gaseous Ni(CO)(PMe3), name: carbonyl(trimethylphosphine)nickel by binary-encounter-Bethe (BEB) theory on Hartree-Fock orbitals with an ωB97M-V threshold (remark: not checked against measurements; its ionization threshold is unsure; Hartree-Fock's electronic state may differ from DFT's) → total electron-impact ionization cross section at 50 eV 16.6 Å², total electron-impact ionization cross section at 70 eV 18.1 Å², total electron-impact ionization cross section at 100 eV 18.1 Å², total electron-impact ionization cross section at 200 eV 15.3 Å², total electron-impact ionization cross section at 500 eV 9.62 Å², total electron-impact ionization cross section at 1000 eV 6.04 Å²
gaseous Rh(Me-amd)(cod), name: (1,5-cyclooctadiene)(N,N'-dimethylacetamidinato)rhodium by binary-encounter-Bethe (BEB) theory on Hartree-Fock orbitals with an ωB97M-V threshold (remark: not checked against measurements; Hartree-Fock's electronic state may differ from DFT's) → total electron-impact ionization cross section at 50 eV 36.8 Å², total electron-impact ionization cross section at 70 eV 39.2 Å², total electron-impact ionization cross section at 100 eV 38.5 Å², total electron-impact ionization cross section at 200 eV 30.9 Å², total electron-impact ionization cross section at 500 eV 18.3 Å², total electron-impact ionization cross section at 1000 eV 11.1 Å²
gaseous Ag(CNMe), name: (methyl isocyanide)silver by binary-encounter-Bethe (BEB) theory on Hartree-Fock orbitals with an ωB97M-V threshold (remark: not checked against measurements; Hartree-Fock's electronic state may differ from DFT's) → total electron-impact ionization cross section at 50 eV 11.0 Å², total electron-impact ionization cross section at 70 eV 11.5 Å², total electron-impact ionization cross section at 100 eV 11.3 Å², total electron-impact ionization cross section at 200 eV 9.24 Å², total electron-impact ionization cross section at 500 eV 5.64 Å², total electron-impact ionization cross section at 1000 eV 3.48 Å²
gaseous InMePh, name: methyl(phenyl)indium by binary-encounter-Bethe (BEB) theory on Hartree-Fock orbitals with an ωB97M-V threshold (remark: not checked against measurements) → total electron-impact ionization cross section at 50 eV 19.0 Å², total electron-impact ionization cross section at 70 eV 19.9 Å², total electron-impact ionization cross section at 100 eV 19.3 Å², total electron-impact ionization cross section at 200 eV 15.4 Å², total electron-impact ionization cross section at 500 eV 9.12 Å², total electron-impact ionization cross section at 1000 eV 5.57 Å²
gaseous Te(NH2)(NEtMe), name: amido(ethylmethylamido)tellurium by binary-encounter-Bethe (BEB) theory on Hartree-Fock orbitals with an ωB97M-V threshold (remark: not checked against measurements) → total electron-impact ionization cross section at 50 eV 16.9 Å², total electron-impact ionization cross section at 70 eV 17.6 Å², total electron-impact ionization cross section at 100 eV 17.0 Å², total electron-impact ionization cross section at 200 eV 13.2 Å², total electron-impact ionization cross section at 500 eV 7.66 Å², total electron-impact ionization cross section at 1000 eV 4.62 Å²
gaseous IrCp(CO)(OH2), name: aqua(carbonyl)(cyclopentadienyl)iridium by binary-encounter-Bethe (BEB) theory on Hartree-Fock orbitals with an ωB97M-V threshold (remark: not checked against measurements; Hartree-Fock's electronic state may differ from DFT's) → total electron-impact ionization cross section at 50 eV 21.1 Å², total electron-impact ionization cross section at 70 eV 22.4 Å², total electron-impact ionization cross section at 100 eV 22.0 Å², total electron-impact ionization cross section at 200 eV 17.8 Å², total electron-impact ionization cross section at 500 eV 10.6 Å², total electron-impact ionization cross section at 1000 eV 6.50 Å²
gaseous La(NH2), name: amidolanthanum by binary-encounter-Bethe (BEB) theory on Hartree-Fock orbitals with an ωB97M-V threshold (remark: not checked against measurements; its ionization threshold is unsure; Hartree-Fock's electronic state may differ from DFT's) → total electron-impact ionization cross section at 50 eV 11.0 Å², total electron-impact ionization cross section at 70 eV 10.5 Å², total electron-impact ionization cross section at 100 eV 9.44 Å², total electron-impact ionization cross section at 200 eV 6.86 Å², total electron-impact ionization cross section at 500 eV 3.81 Å², total electron-impact ionization cross section at 1000 eV 2.26 Å²
gaseous W(CO)5(N2), name: pentacarbonyl(dinitrogen)tungsten by binary-encounter-Bethe (BEB) theory on Hartree-Fock orbitals with an ωB97M-V threshold (remark: not checked against measurements; its ionization threshold is unsure; Hartree-Fock's electronic state may differ from DFT's) → total electron-impact ionization cross section at 50 eV 18.2 Å², total electron-impact ionization cross section at 70 eV 20.2 Å², total electron-impact ionization cross section at 100 eV 20.5 Å², total electron-impact ionization cross section at 200 eV 17.4 Å², total electron-impact ionization cross section at 500 eV 10.8 Å², total electron-impact ionization cross section at 1000 eV 6.69 Å²
gaseous Hacnac, name: 4-methylamino-3-penten-2-one by binary-encounter-Bethe (BEB) theory on Hartree-Fock orbitals with an ωB97M-V threshold (remark: not checked against measurements) → total electron-impact ionization cross section at 50 eV 16.1 Å², total electron-impact ionization cross section at 70 eV 17.5 Å², total electron-impact ionization cross section at 100 eV 17.3 Å², total electron-impact ionization cross section at 200 eV 14.0 Å², total electron-impact ionization cross section at 500 eV 8.35 Å², total electron-impact ionization cross section at 1000 eV 5.09 Å²
gaseous AlH2(OH2), name: aquadihydridoaluminium by binary-encounter-Bethe (BEB) theory on Hartree-Fock orbitals with an ωB97M-V threshold (remark: not checked against measurements) → total electron-impact ionization cross section at 50 eV 7.05 Å², total electron-impact ionization cross section at 70 eV 6.96 Å², total electron-impact ionization cross section at 100 eV 6.43 Å², total electron-impact ionization cross section at 200 eV 4.80 Å², total electron-impact ionization cross section at 500 eV 2.72 Å², total electron-impact ionization cross section at 1000 eV 1.63 Å²
gaseous Ru(CO)3(N2), name: tricarbonyl(dinitrogen)ruthenium by binary-encounter-Bethe (BEB) theory on Hartree-Fock orbitals with an ωB97M-V threshold (remark: not checked against measurements; Hartree-Fock's electronic state may differ from DFT's) → total electron-impact ionization cross section at 50 eV 13.8 Å², total electron-impact ionization cross section at 70 eV 15.4 Å², total electron-impact ionization cross section at 100 eV 15.7 Å², total electron-impact ionization cross section at 200 eV 13.4 Å², total electron-impact ionization cross section at 500 eV 8.35 Å², total electron-impact ionization cross section at 1000 eV 5.19 Å²
gaseous ZrMe, name: methylzirconium by binary-encounter-Bethe (BEB) theory on Hartree-Fock orbitals with an ωB97M-V threshold (remark: not checked against measurements; Hartree-Fock's electronic state may differ from DFT's; a ground state's spin is unsure) → total electron-impact ionization cross section at 50 eV 9.64 Å², total electron-impact ionization cross section at 70 eV 9.46 Å², total electron-impact ionization cross section at 100 eV 8.73 Å², total electron-impact ionization cross section at 200 eV 6.50 Å², total electron-impact ionization cross section at 500 eV 3.67 Å², total electron-impact ionization cross section at 1000 eV 2.19 Å²
gaseous SnMe2(SiH3), name: dimethyl(silyl)tin by binary-encounter-Bethe (BEB) theory on Hartree-Fock orbitals with an ωB97M-V threshold (remark: not checked against measurements) → total electron-impact ionization cross section at 50 eV 14.7 Å², total electron-impact ionization cross section at 70 eV 14.8 Å², total electron-impact ionization cross section at 100 eV 13.8 Å², total electron-impact ionization cross section at 200 eV 10.3 Å², total electron-impact ionization cross section at 500 eV 5.74 Å², total electron-impact ionization cross section at 1000 eV 3.41 Å²
gaseous PMe2, name: dimethylphosphorus by binary-encounter-Bethe (BEB) theory on Hartree-Fock orbitals with an ωB97M-V threshold (remark: not checked against measurements) → total electron-impact ionization cross section at 50 eV 9.46 Å², total electron-impact ionization cross section at 70 eV 9.74 Å², total electron-impact ionization cross section at 100 eV 9.24 Å², total electron-impact ionization cross section at 200 eV 7.06 Å², total electron-impact ionization cross section at 500 eV 4.01 Å², total electron-impact ionization cross section at 1000 eV 2.40 Å²
gaseous IrH(chd), name: (1,3-cyclohexadiene)hydridoiridium by binary-encounter-Bethe (BEB) theory on Hartree-Fock orbitals with an ωB97M-V threshold (remark: not checked against measurements; Hartree-Fock's electronic state may differ from DFT's) → total electron-impact ionization cross section at 50 eV 19.9 Å², total electron-impact ionization cross section at 70 eV 20.9 Å², total electron-impact ionization cross section at 100 eV 20.2 Å², total electron-impact ionization cross section at 200 eV 16.0 Å², total electron-impact ionization cross section at 500 eV 9.40 Å², total electron-impact ionization cross section at 1000 eV 5.70 Å²
gaseous Cu(C2H4), name: (ethylene)copper by binary-encounter-Bethe (BEB) theory on Hartree-Fock orbitals with an ωB97M-V threshold (remark: not checked against measurements; Hartree-Fock's electronic state may differ from DFT's) → total electron-impact ionization cross section at 50 eV 8.05 Å², total electron-impact ionization cross section at 70 eV 8.48 Å², total electron-impact ionization cross section at 100 eV 8.37 Å², total electron-impact ionization cross section at 200 eV 7.11 Å², total electron-impact ionization cross section at 500 eV 4.62 Å², total electron-impact ionization cross section at 1000 eV 2.97 Å²